Simulation summary

[PBEsol] Ga2In2P3As in No. 160, substitutional Si on the P site (next to 3 Ga and 1 In), substitution level 1/12: substitution energy E_sub = 1.32 eV
[PET-OMat-S (machine-learned potential)] Al4ZrNa in No. 6, substitutional Hg on the Al site (site 1 of 4), substitution level 1/16: substitution energy E_sub = 0.22 eV
[SevenNet-l3i5 (machine-learned potential)] In3GaP4 in Amm2, Al substituting for Ga, 1 in 4: substitution energy E_sub = -0.54 eV
[PET-OMAD-S (machine-learned potential)] TaSiC2 in No. 156, substitutional Al on the Si site (site 3 of 3), substitution level 1/9: substitution energy E_sub = -0.32 eV
[MACE-MPA-0 (machine-learned potential)] ZnCd5S3Se3 in No. 156, substitutional Sb on the S site (next to 4 Cd), substitution level 1/9: substitution energy E_sub = 1.72 eV
[LAK] HgNa4P2 in No. 166, substitutional Se on the P site, substitution level 1/8 (remark: doubtful: it includes the strain energy of another functional's geometry): substitution energy E_sub = -0.47 eV
[SevenNet-0 (machine-learned potential)] Hf2S2SeTe in No. 156, substitutional Bi on the Te site, substitution level 1/4 (remark: doubtful: it includes the strain energy of another functional's geometry): substitution energy E_sub = 1.51 eV
[PBE] zirconium disilicide in No. 63, substitutional Ga on the Si site (next to 4 Si and 4 Zr), doped at 1 in 20, biaxially strained by +1.2% in the (001) plane: substitution energy E_sub = -0.04 eV
[PET-OMAD-S (machine-learned potential)] NbZr2C2N in No. 164, substitutional W on the Nb site, substitution level 1/4: substitution energy E_sub = 1.33 eV
[PBEsol] HgCd5S3Te3 in No. 156, substitutional Bi on the Te site (site 2 of 3), substitution level 1/9: substitution energy E_sub = 1.72 eV
[AM05] GaSr6N5 in No. 193, substitutional C on the N site (3-fold site), substitution level 1/10 (remark: doubtful: it includes the strain energy of another functional's geometry): substitution energy E_sub = 3.57 eV
[rev-vdW-DF2] CdI2-type platinum diselenide, substitutional Cl on the Se site, substitution level 1/18 (remark: doubtful: it includes the strain energy of another functional's geometry): substitution energy E_sub = 0.17 eV